DFT results

According to dielectric-dependent range-separated hybrid r²SCAN, an intralayer Ga interstitial in free-standing monolayer GaSe (remark: the same atoms are lower as another defect; such values missed their lab check) has a transition level ε(+/0) measured from the VBM of 1.99 eV, a transition level ε(+/0) measured down from the CBM of 1.75 eV, a charge-state transition energy E(+1/0) on the absolute vacuum scale of -4.80 eV, a transition level ε(0/−) measured from the VBM of 2.39 eV, a transition level ε(0/−) measured down from the CBM of 1.35 eV and a charge-state transition energy E(0/-1) on the absolute vacuum scale of -4.41 eV.

According to r2SCAN meta-GGA, an O atom (bonded to 4 In at 2.11 to 2.37 Å) in non-crystalline In2O3 (quenched, defect-free, sample ID 2) (remark: such values missed their lab check; a learned potential made the glass) has a C_Q(¹⁷O) of 1.83 MHz and an electric field gradient asymmetry parameter of 0.84.

At the B2GP-PLYP-D3(BJ)//ωB97X-D3(BJ) level, the gas-phase dissociation ZrMeF2 → ZrMeF + F (remark: not checked against measurements; a ground state's spin is unsure) shows a bond cleavage energy at 0 K of 6.98 eV.

At the r²SCAN+rVV10 level, Ga-doped tetragonal (P42/nmc) Hf0.5Zr0.5O2 with Ga on 6.25% of cation sites and compensating vacancies on 1.56% of O sites (relaxed lattice parameters and positions (zero stress), one Hf15Zr15Ga2O63 SQS, no configurational averaging) (remark: this method missed its lab check) shows an E − E_Pca2_1 of 12.8 meV per formula unit.

At the rev-vdW-DF2//r²SCAN+rVV10 level, the reaction H2 → H* + H* (opening one of the surface's Si-Si bonds) on H-passivated Si(100)-2×1 with each dimer atom bonded to one H (1.18 nm² supercell) (remark: not checked against measurements) shows a ΔE, separated reactants → adsorbed products of -0.17 eV.

At the r²SCAN+rVV10 level, the polar Pca2₁ phase of Hf0.5Zr0.5O2 with 9.38 cat.% Si (relaxed lattice parameters and positions (zero stress), one Zr15Hf14Si3O64 SQS, no configurational averaging) shows a mean strain-clamped static permittivity, electronic plus ionic of 30.9, an ε_aa(0) at fixed strain, a being the long axis of 20.2, a static dielectric tensor component ε_22 at constant strain of 29.0 and an ε_33^S (static, polar axis c) of 43.4.

At the r2SCAN meta-GGA level, Cl in place of O in the a-Al2O3 stack between TaN(001) electrodes, with an added 4.8 O/nm² (site coordinated to 2 Al and 1 Ta, 2.0 Å from the electrode's surface plane at interface 1, 8.0×10¹³ cm⁻²) (remark: one site in one model) shows a defect-induced gain in Bader electrons of the electrode of 0.45, a d_min of the Cl atom (bond to Al) of 2.21 Å and a Q_Bader(Cl) of -0.81 e.

At the scalar-relativistic MP2 level, an isolated pair of neutral In and Pb atoms (lowest electronic state found, relative to the separate atoms) (remark: not checked against measurements; lacks spin-orbit coupling, which matters here) shows a pair interaction energy at an interatomic distance of 1.2 Å of 145.5 eV, a pair interaction energy at an interatomic distance of 1.3 Å of 93.73 eV, a pair interaction energy at an interatomic distance of 1.4 Å of 60.48 eV, a pair interaction energy at an interatomic distance of 1.5 Å of 39.07 eV, a pair interaction energy at an interatomic distance of 1.6 Å of 25.16 eV and a pair interaction energy at an interatomic distance of 1.8 Å of 10.10 eV.

At the HSE06 ΔSCF on r²SCAN+rVV10 geometries level, an N atom (in C4H12NSi; bonded to 2 C and Si; accepting an H bond from O) of reacted SiH2(NEt2)2 (split into C4H12NSi (on O) and C4H10N (on Si)) on dehydrated a-SiO2 (strained, exposed Si sites, 1.4 free OH nm⁻²) (coverage 0.69 × 10¹⁴ cm⁻²) (remark: not checked against measurements; one small patch, and a learned potential made the glass; the surface is metastable, as it has a lower form; other products may be lower) shows a core-level N 1s binding-energy shift (relative to N bonded to 2 C and Si in gaseous SiH2(NEt2)2) of 0.65 eV.

At the r²SCAN ΔSCF on r²SCAN+rVV10 geometries level, a surface Ga atom (bonded to 3 O, and to O of the adsorbate; 1.3 Å below the adsorbate-free surface's top heavy atom) beside intact adsorbed O3 on amorphous InGaZnO4 with 6.9 OH per nm² (coverage 0.86 per nm²) (remark: its lab check passed, but had no case like this; one small patch, and a learned potential made the glass; the surface is metastable, as it has a lower form; a bond of the surface opens) shows a Ga 2p3/2 relative binding energy (substrate line set to zero) of 0.46 eV, an initial-state contribution to the Ga 2p3/2 core-level shift relative to the substrate peak of 0.07 eV and a Ga 2p3/2 core-level shift from the substrate line (final-state part only) of 0.39 eV.

According to DFT (PBEsol), wurtzite AlN with Mg on 12.5% of the cation sites and Hf on 12.5% of the cation sites, with the dopants filling whole columns along c (stress-free, Al36Mg6Hf6N48 cell, single domain) (remark: not checked against measurements) has a piezoelectric modulus e33 of 2.14 C/m2, a piezoelectric modulus e31 of -0.75 C/m2, a piezoelectric modulus e15 of -0.29 C/m2 and an e31,f of -1.69 C/m2.

According to rev-vdW-DF2, the reaction MoO2Cl2* + H* → MoO2Cl* + HCl* on Si-terminated tetragonal MoSi2(112) precovered with 7.3 H per nm² (surface cell area 1.24 nm²) (remark: this method missed its lab check on clean surfaces' barriers; the surface itself rearranges; the layer rearranges into a higher form than its reference, and a lower one may exist; an adsorbed state may be short-lived; it may split as it lands; the barrier may be far too high, as the path may not begin at the reactant's lowest pose) has a barrier height from the separately adsorbed reactants of 2.59 eV.